DFT results

r2SCAN+rVV10 run on C₇H₇BrN₂O [P2₁] finished: splitting of the top two valence bands = 0.04 eV
r2SCAN+rVV10 run on C₉H₁₀ClNO₂ [P1̄] finished: splitting of the top two valence bands = 0.09 eV